First-principles data

| Compound | Space group | System | Method | Result |
|---|---|---|---|---|
| zinc-blende GeSi | F-43m | Cd on Ge's site | DFT-HSE06 | nearest-neighbour Cd–Si distance, charge state 0 2.43 Å; off-center displacement of Cd (charge state 0) 0.06 Å; nearest-neighbour Cd–Si distance, charge state -2 2.44 Å; off-center displacement of Cd (charge state -2) 0.02 Å |
| 4H-SiC | P6$_3$mc, hexagonal | Cd$_{C}$ center, lattice site of multiplicity 2 and Wyckoff letter b, bonded to 4 Si, bond lengths averaging 1.88 Å | DD-RSH-CAM | nearest-neighbour Cd–Si distance, charge state +1 2.27 Å; off-center displacement of Cd (charge state +1) 0.11 Å; nearest-neighbour Cd–Si distance, charge state 0 2.27 Å; off-center displacement of Cd (charge state 0) 0.08 Å; nearest-neighbour Cd–Si distance, charge state -1 2.26 Å; off-center displacement of Cd (charge state -1) 0.06 Å |